First-principles data

Q: What does PBEsol+D3 give for AlInAsSb (Pmm2) (-1.2% uniaxial strain along [010])?
A: The calculated band gap is 0.17 eV.

Q: What does vdW-DF3-opt1 give for Ge₄AsP₃ (I4mm) (at 3 GPa)?
A: The mean density of states in a window of roughly ±0.2 eV centred on EF is 0.227 states/eV per atom.

Task: estimate the DFT-r2SCAN result for TlLaO₃ (P6₃/mmc).
Answer: lowest optical-branch frequency at the BZ center (negative for an imaginary mode) -47.07 cm⁻¹, average electronic part of the relative permittivity 4.909, directionally averaged long-wavelength refractive index 2.216 and ne − no 0.002

Task: estimate the MACE-MPA-0+D3(BJ) (machine-learned potential) result for GaYSe₃ (P3m1).
Answer: elastic modulus C44 12.36 GPa and ν_VRH 0.286

Q: What does DFT-HSE06 give for cadmium thiogallate (Ga₂CdS₄)?
A: The calculated band gap is 3.26 eV.
Measurements on it find a band gap of 3.4 eV (indirect, optical absorption).

Task: estimate the HISS result for Ba2CdCaSe4 (P2/m).
Answer: calculated band gap 2.71 eV

Q: What does PBEsol+D3 give for RbLiTeI6 (P312) (remark: doubtful: it relaxed to a cell whose proportions differ from the given one's by over 8%)?
A: The heat of formation is -1.09 eV per atom.

Task: estimate the BLYP result for Co₂N (Pnnm).
Answer: mean density of states in a window of roughly ±0.2 eV centred on EF 0.848 states/eV per atom

Task: estimate the LAK result for Sn₂Sc₆C (Fm3̄m).
Answer: mean density of states in a window of roughly ±0.2 eV centred on EF 1.078 states/eV per atom

Task: estimate the SOGGA result for ZnBe₂MgS₄ (P4̄2m) (+2% biaxial strain in the (001) plane, other dimensions held) (remark: without LO-TO splitting).
Answer: highest optical phonon frequency at Γ 539 cm⁻¹

Task: estimate the SCAN+rVV10 result for HgRu₂V (Fm3̄m) (at 10 GPa).
Answer: average volume per atom 14.2 Å3/atom

Task: estimate the HSE12s result for ZnMg₂As₂ (P3m1) (-1.5% biaxial strain in the (0001) plane).
Answer: calculated band gap 1.22 eV